Computed values

Formula	Space group	System	Theory	Remark	²⁷Al Fermi contact coupling A_iso [MHz]	Axial part b of the aluminum-27 hyperfine interaction (A∥ = A_iso + 2b) [MHz]
wurtzite AlN	P63mc	C on N's site next to Hf on Al's site, charge -1, spin 1/2, about Cs symmetry, nucleus: Al with 1 C at 1.90 Å and 3 N at 1.90 to 1.91 Å, 3.22 Å from the atom with the most spin	r²SCAN on HSE06 geometries	the isotropic part lacks core polarization	30.2	0.92